crystal & system & functional & remark & Pd interstitial(cy) migration barrier along [-101] [eV] & Pd interstitial(cy) migration barrier along [1-21] [eV] \\
\hline
palladium interfacial diffusion at the coincidence-lattice interface of Cu(111) against Si3N4(0001) in its β phase & matched at 9:1 surface cells, rotated by 0°, Si3N4 strained by -0.3% and -0.3% & RPBE & the same calculation in r2SCAN missed its lab check; an idealized interface; may depend on the cell's width & 1.76 & 1.76 \\